Q: What does PBE give for neutral Cu(Sn) (next to 3 Au and 3 Cu) in hexagonal AuCuSn2 in P-6m2 (32-atom cell)?
A: The DOS within ~0.4 eV of E_F is 0.369 states/eV per atom.

Task: estimate the PBE result for tetragonal WSi2 in I4/mmm.
Answer: DOS within ~0.4 eV of E_F 0.129 states/eV per atom

Task: estimate the r2SCAN+D4 result for Se(Bi) in tetragonal In2BiF in P4/nmm (25% Se) (remark: doubtful).
Answer: DOS within ~0.4 eV of E_F 0.242 states/eV per atom

Task: estimate the revPBE result for neutral V(C) (site 2 of 3) in orthorhombic Si3C2Ge in Pmm2 (24-atom cell).
Answer: DOS within ~0.4 eV of E_F 0.172 states/eV per atom

Task: estimate the PBE result for Sc2GaAl in Cmmm.
Answer: DOS within ~0.4 eV of E_F 0.663 states/eV per atom

Q: What does PBEsol give for orthorhombic ZrTiSe3S in Amm2?
A: The DOS within ~0.4 eV of E_F is 0.252 states/eV per atom.

Task: estimate the BLYP result for tetragonal CSi3 in P-4m2.
Answer: DOS within ~0.4 eV of E_F 0.096 states/eV per atom

Q: What does rSCAN give for orthorhombic YScB4 in Pmmm?
A: The DOS within ~0.4 eV of E_F is 0.286 states/eV per atom.

Q: What does vdW-DF-cx give for trigonal NbW2MoS8 in P3m1?
A: The DOS within ~0.4 eV of E_F is 0.201 states/eV per atom.

Q: What does PBE give for Ni substituting for Cu in WMoCuAl5 in P4/mmm (1 in 4) (remark: doubtful)?
A: The DOS within ~0.4 eV of E_F is 0.300 states/eV per atom.

Q: What does LDA give for Ti2MoSi6 in C222?
A: The DOS within ~0.4 eV of E_F is 0.318 states/eV per atom.

Q: What does r2SCAN give for orthorhombic VC in Immm?
A: The DOS within ~0.4 eV of E_F is 0.520 states/eV per atom.

Task: estimate the PBEsol result for orthorhombic PdCu7 in Pmmm.
Answer: DOS within ~0.4 eV of E_F 0.292 states/eV per atom

Q: What does PBEsol give for tetragonal TaWMo in I4mm?
A: The DOS within ~0.4 eV of E_F is 0.428 states/eV per atom.

Q: What does PBE give for neutral P(i) in monoclinic TaWMo2P4 in Cm (24-atom cell)?
A: The DOS within ~0.4 eV of E_F is 0.466 states/eV per atom.

Task: estimate the PBEsol result for tetragonal Th2SbN2 in I4/mmm (under -2% of biaxial strain in the (001) plane).
Answer: DOS within ~0.4 eV of E_F 0.242 states/eV per atom